First-principles data

DFT-PBEsol gives a (112̄0)-oriented surface of BaInPt₂ (R3̄m, rhombohedral) (9.3 Å thick film) an E_surf of 0.94 J m-2. DFT-HSE06 gives a (100)-oriented surface of I₃K₂Rb (Immm, orthorhombic) (10.0 Å thick film) an E_surf of 0.17 J m-2. r2SCAN+SOC predicts that a (112̄0)-oriented surface of C₂Mo₃N₂Ta (P6̄m2, hexagonal) (7.2 Å thick film) has an E_surf of 3.09 J m-2. WC gives a (101̄0)-oriented surface of GaRu₃Sc₄ (R3̄m, rhombohedral) (3.9 Å thick film) (remark: doubtful: it includes the strain energy of another functional's geometry) an E_surf of 1.95 J m-2. DFT-r2SCAN gives a (110)-oriented surface of In₃P₂Sb (Cmc2₁, orthorhombic) (12.7 Å thick film) an E_surf of 0.48 J m-2. DFT-PBEsol predicts that a (110)-oriented surface of Ba₅GaZn₄ (P4/mmm, tetragonal) (8.5 Å thick film) has an E_surf of 0.51 J m-2. DFT-PBEsol gives the (110) surface of TiTa2Mo3 (P4/mmm) (4.5 Å film) an E_surf of 2.80 J m-2. DFT-r2SCAN predicts that a (110)-oriented surface of AsMnMo (F4̄3m, cubic) (9.9 Å thick film) (remark: doubtful) has an E_surf of 1.91 J m-2. DFT-HSE06 gives a (110)-oriented surface of Ba₃Ge₂Zn₄ (C2/m, monoclinic) (16.5 Å thick film) (remark: doubtful: it includes the strain energy of another functional's geometry) an E_surf of 0.75 J m-2. DFT-r2SCAN gives a (101̄1)-oriented surface of platinum (P6₃/mmc, hexagonal) (8.6 Å thick film) an E_surf of 1.65 J m-2. Experimentally, Pt (Fm-3m) has a mean surface energy of 2.28 J/m² (solid at melting point). optB88-vdW predicts that a (010)-oriented surface of Br₃ClPdTl₂ (Amm2, orthorhombic) (10.1 Å thick film) (remark: doubtful: it includes the strain energy of another functional's geometry) has an E_surf of 0.29 J m-2. SevenNet-0 (machine-learned potential) predicts that a (100)-oriented surface of BiMg₈ (I4/mmm, tetragonal) (4.9 Å thick film) has an E_surf of 0.59 J m-2. HSE12s predicts that a (010)-oriented surface of ordered Cd₀.₂Hg₀.₈S₀.₂Se₀.₈ (Imm2, orthorhombic) (6.5 Å thick film) (remark: doubtful: it includes the strain energy of another functional's geometry) has an E_surf of 0.25 J m-2. DFT-r2SCAN predicts that a (112̄0)-oriented surface of NiPt₂Si₃Ti₃ (P3m1, trigonal) (6.1 Å thick film) has an E_surf of 2.33 J m-2. DFT-PBEsol predicts that a (100)-oriented surface of CsGaHg₂Se₄ (I222, orthorhombic) (13.3 Å thick film) has an E_surf of 0.32 J m-2. DFT-HSE06 gives a (100)-oriented surface of Mo₃Ta₃W₂ (Immm, orthorhombic) (8.0 Å thick film) (remark: doubtful: it includes the strain energy of another functional's geometry) an E_surf of 3.79 J m-2.